Compound	Space group	System	Functional	Remark	Lowest optical phonon at the zone centre (negative if imaginary) [cm⁻¹]
hexagonal CrNiSb	P-62m	-	PET-OMat-S (machine-learned potential)	-	50.86
rhombohedral CuMgSe2	R3m	-	PET-OMat-S (machine-learned potential)	-	48.98
trigonal Cd2SeTe	P3m1	-	PBE+D3	-	24.74
cubic Ge4SiTa3	P-43m	-	PET-MAD-S 1.6 (machine-learned potential)	-	22.57
GaInSe2	-	2D sheet, -1% uniaxial strain along the shortest lattice vector	DFT (PBEsol)	-	44.16
monoclinic CdCu2O4Sn	C2/m	-	DFT (PBEsol)	-	78.34
cubic Sn3Y	Pm-3m	-	DFT (r2SCAN)	-	63.57
Zn6MnO8	Fm-3m	-	PET-OMat-S (machine-learned potential)	-	72.54
orthorhombic AsIn3PSb	Imm2	-	PET-MAD-S 1.6+D3(BJ) (machine-learned potential)	-	45.96
orthorhombic IrNi3Si4	Pmc21	-	SevenNet-l3i5 (machine-learned potential)	-	66.98
orthorhombic Ga	Cmce	(100) plane strained biaxially by +0.5%	SevenNet-0 (machine-learned potential)	doubtful: it relaxed to a cell whose proportions differ from the given one's by over 8%	59.84
trigonal Al2BGaN4	P3m1	-	MACE-MPA-0 (machine-learned potential)	-	119.7